First-principles data

crystal & symmetry & case & functional & remark & weakest principal silicon-29 hyperfine coupling [MHz] & ²⁹Si principal hyperfine coupling constant (intermediate in magnitude) [MHz] & largest-magnitude principal component of A(²⁹Si) [MHz] \\
\hline
diamond cubic Si & Fd-3m & Au on Si's site next to interstitial O, charge 0, spin 1/2, about Cs symmetry, nucleus: Si with 4 Si at 2.35 to 2.36 Å, 2.36 Å from the atom with the most spin, mean of 2 alike & HSE & the isotropic part lacks core polarization & -11.3 & -12.7 & -24.7 \\
β-Si3N4 & P63/m & Si on N's site next to a vacancy of N, charge -3, spin 1/2, on the N site with 3 Si at a mean 1.74 Å and the N site with 3 Si at a mean 1.74 Å, about C1 symmetry, nucleus: Si with 4 N at 1.71 to 1.75 Å, 3.23 Å from the atom with the most spin & HSE & the isotropic part lacks core polarization & -48.7 & -49.0 & -57.1 \\